DFT results

[DFT (PBE)] GeSi5 (P3m1), at 3 GPa: computed band gap = 0.49 eV
[WC] rock-salt rubidium bromide: mean electron mass = 0.37 electron masses
[HSE06@PBE] Li2NbSbO6 (R3), on the lattice of Li2NbBiO6: computed band gap = 4.42 eV
[r2SCAN+D3(BJ)] InGaSbAs3 (P3m1), on the lattice of InGaAlAs3: density of states within about 0.2 eV of the Fermi level = 0.436 states/eV per atom